{"formula": "VW2S3Se3", "sg": "No. 8", "case": "(100) biaxial strain, ε = +3%", "xc": "r2SCAN+D3(BJ)", "mean density of states in a window of roughly ±0.2 eV centred on E_F [states/eV per atom]": 0.362, "E_strained − E_unstrained [meV per atom]": 12.49, "⟨σ_∥⟩ (tension positive) [GPa]": 3.380}
{"formula": "CoCa2O2Cl2", "sg": "No. 139", "xc": "rev-vdW-DF2", "mean density of states in a window of roughly ±0.2 eV centred on E_F [states/eV per atom]": 0.470, "spin polarization ratio near the Fermi energy [%]": -73.11, "maximum local spin moment [Bohr magnetons]": 1.816}
{"formula": "La2Co4InGa3", "sg": "P-4m2", "case": "+0.5% uniaxial strain along [001]", "xc": "TASK", "mean density of states in a window of roughly ±0.2 eV centred on E_F [states/eV per atom]": 0.563}
{"formula": "CoPd3", "sg": "No. 194", "case": "(0001) biaxial strain, ε = +0.75%", "observed": "unstrained CoPd3 (phase not stated): ordered moment = 2 μB (for Co, neutron diffraction)", "xc": "LDA", "mean density of states in a window of roughly ±0.2 eV centred on E_F [states/eV per atom]": 1.447, "spin polarization ratio near the Fermi energy [%]": -74.01, "maximum local spin moment [Bohr magnetons]": 2.110}
{"formula": "Pt2PdCo5", "sg": "No. 160", "xc": "PBEsol", "mean density of states in a window of roughly ±0.2 eV centred on E_F [states/eV per atom]": 1.198, "spin polarization ratio near the Fermi energy [%]": -53.03, "maximum local spin moment [Bohr magnetons]": 1.851}
{"formula": "Nb2Ru3IrCo2", "sg": "Pmm2", "case": "at 5 GPa", "xc": "r2SCAN", "mean density of states in a window of roughly ±0.2 eV centred on E_F [states/eV per atom]": 0.897}
{"formula": "CoV3", "sg": "No. 223", "case": "(110) biaxial strain, ε = +2%", "xc": "HISS", "mean density of states in a window of roughly ±0.2 eV centred on E_F [states/eV per atom]": 0.269, "E_strained − E_unstrained [meV per atom]": 12.36, "⟨σ_∥⟩ (tension positive) [GPa]": 7.942}
{"formula": "NiAs-type SnAu", "xc": "HISS+SOC", "mean density of states in a window of roughly ±0.2 eV centred on E_F [states/eV per atom]": 0.289, "mean Fermi speed [10⁵ m/s]": 12.71}
{"formula": "Cu7W", "sg": "No. 225", "xc": "LDA", "mean density of states in a window of roughly ±0.2 eV centred on E_F [states/eV per atom]": 1.039}
{"formula": "Al3MnZr3Si2", "sg": "No. 189", "xc": "PBEsol", "mean density of states in a window of roughly ±0.2 eV centred on E_F [states/eV per atom]": 0.496, "modulus of rigidity (Hill average) [GPa]": 88.70, "Young's modulus (Voigt–Reuss–Hill average) [GPa]": 219.2, "elastic stiffness constant C11 [GPa]": 230.4, "elastic stiffness constant C12 [GPa]": 88.38, "elastic stiffness constant C13 [GPa]": 90.92}
{"formula": "SnZnTa4C2", "sg": "No. 187", "xc": "PBEsol", "mean density of states in a window of roughly ±0.2 eV centred on E_F [states/eV per atom]": 0.505}
{"formula": "In2AgNi", "sg": "No. 11", "xc": "v2-sregTM", "mean density of states in a window of roughly ±0.2 eV centred on E_F [states/eV per atom]": 0.451}
{"formula": "SnNbS2Se2", "sg": "No. 12", "case": "under +1.5% shear between [010] and [001]", "xc": "r2SCAN+rVV10", "mean density of states in a window of roughly ±0.2 eV centred on E_F [states/eV per atom]": 0.416}
{"formula": "ZrTi2Se2Te4", "sg": "No. 156", "case": "(0001) biaxial strain, ε = +0.8%", "xc": "MS-B86bl", "mean density of states in a window of roughly ±0.2 eV centred on E_F [states/eV per atom]": 0.513}
{"formula": "rock-salt YbAs", "xc": "LDA", "mean density of states in a window of roughly ±0.2 eV centred on E_F [states/eV per atom]": 2.244, "mean Fermi speed [10⁵ m/s]": 2.143}
{"formula": "Yb3InC", "sg": "Pm-3m", "case": "-1.5% uniaxial strain along [111], other dimensions held", "xc": "WC", "remark": "doubtful: differences from other cells or methods may come from unequal k-meshes, smearings or other settings", "mean density of states in a window of roughly ±0.2 eV centred on E_F [states/eV per atom]": 2.771}